DFT results

Q: What does r2SCAN give for Mn9Ga8S20 (P3m1)?
A: The volume is 22 Å³/atom.

Q: What does r2SCAN give for the (0001) surface plane of Ni7In4Ge3 (P6/m) (slab: large)?
A: The adsorption energy of H by r2SCAN is -0.76 eV, the adsorption energy of S by r2SCAN is -1.50 eV and the adsorption energy of H less that of S by r2SCAN is 0.74 eV.

Task: estimate the r2SCAN result for the (1 0 0) surface plane of BaCu4O4 (P4/nbm).
Answer: adsorption energy of F by r2SCAN 0.09 eV

Q: What does r2SCAN+rVV10 give for PaOI3 (C2/m)?
A: The formation energy is -1.8 eV/atom.

Task: estimate the r2SCAN result for ThRh2In (P6_3/mmc).
Answer: calculated band gap 0.0 eV

Q: What does r2SCAN give for ThCoGe (P6_3/mmc)?
A: The largest atomic moment is 1.00 μB, the magnetisation is 0.16 T, the size of the spin polarisation at Fermi level is 51 % and the lead of parallel spins over the best other order is 20 meV per magnetic atom.

Task: estimate the r2SCAN result for the (10-14) surface plane of Li3Ta8Ir8Al3Sn3Ge2 (R3m) (remark: may be polar).
Answer: surface energy 2.4 J/m2

In experiments on InSe (phase not stated), the density is 5.55 g/cm³.
Q: What does r2SCAN give for InSe (R-3m)?
A: The density is 4.76 g/cm³, the energy above competing phases is 14 meV/atom and the cohesive energy is 3.13 eV/atom.

Task: estimate the r2SCAN result for the (112) surface of CaPdAl6 (P4/mmm).
Answer: work function 4.3 eV

Q: What does r2SCAN+rVV10 give for the (0 0 1) surface plane of W7S30 (P1) (against: water)?
A: The semilocal ionisation energy is 5.61 eV and the semilocal electron affinity is 3.77 eV.

Q: What does r2SCAN give for TlHf9TaO21 (P-1)?
A: The mean surface energy of the equilibrium shape is 0.46 J/m², the share of the equilibrium shape on its main form of face is 75 %, the flatness of the equilibrium shape is 6.03, the elongation of the equilibrium shape is 1.06, the sphericity of the equilibrium shape is 0.54 and the formation energy of a 5 nm particle is -3.481 eV per atom.

Task: estimate the r2SCAN result for NbMoS3 (P6_322).
Answer: net magnetic moment 0.0 μB/atom